Computed values

[DFT-PBEsol] BeCu2SiSe4 (space group I-42m): computed smallest valence-to-conduction band gap at the same k-point = 0.596 eV
[LDA (VWN)] In2O3 (space group R-3, no. 148), +2.25% [11-20]/[1-100] shear strain: computed smallest valence-to-conduction band gap at the same k-point = 1.126 eV [measured: In2O3 (Ia-3): optical gap = 3.75 eV (direct, undoped)]
[DFT-HSE06] Mg2Cd3S5 (space group R-3m), +1% biaxial strain in the (10-10) plane: computed smallest valence-to-conduction band gap at the same k-point = 2.364 eV
[DFT-HSE06] Ti2GeO6 (space group P-31m): computed smallest valence-to-conduction band gap at the same k-point = 3.611 eV
[GW (G0W0 from r2SCAN)] Al3P2Sb (space group I-4m2, no. 119), under uniaxial strain of +2% in the [001] direction, other dimensions fixed: computed smallest valence-to-conduction band gap at the same k-point = 2.024 eV
[PBE0] BaSeI (space group Immm, no. 71): computed smallest valence-to-conduction band gap at the same k-point = 3.788 eV
[DFT (LDA)] GaAl2P2As (space group P3m1, no. 156), +1% strain applied along the [11-20] axis: computed smallest valence-to-conduction band gap at the same k-point = 1.358 eV
[DFT-HSE06] alpha-Zn2V2O7 (space group C2/c), +1% biaxial strain in the (001) plane: computed smallest valence-to-conduction band gap at the same k-point = 4.187 eV
[M08-HX] Be2Al2Si2P5N (space group P1, no. 1): computed smallest valence-to-conduction band gap at the same k-point = 4.246 eV
[DFT-HSE06] BeHgZnS3 (space group Imm2, no. 44), +1.5% isotropic strain within the (100) plane: computed smallest valence-to-conduction band gap at the same k-point = 2.206 eV
[RS-DDH] ordered Sc0.5Al0.5N (space group P3m1, no. 156), -1.6% isotropic strain within the (0001) plane: computed smallest valence-to-conduction band gap at the same k-point = 4.377 eV
[DFT-PBEsol] Cd8SeTe7 (space group P-42m): computed smallest valence-to-conduction band gap at the same k-point = 0.585 eV
[DFT-HSE06] ordered GaP0.8As0.2 (space group R3m, no. 160): computed smallest valence-to-conduction band gap at the same k-point = 2.206 eV [measured: GaP0.8As0.2 (alloy, F-43m): smallest direct gap = 2.44 eV (polycrystal, 1e+17 carriers per cm³, 300 K, electroreflectance)]
[DFT-HSE06] double perovskite Cs2NaInBr6: computed smallest valence-to-conduction band gap at the same k-point = 3.112 eV
[DFT-HSE06] Be4Te3O (space group P-43m, no. 215): computed smallest valence-to-conduction band gap at the same k-point = 0.584 eV
[MS0] H4PbNCl3 (space group R3, no. 146), at 12 GPa: computed smallest valence-to-conduction band gap at the same k-point = 3.933 eV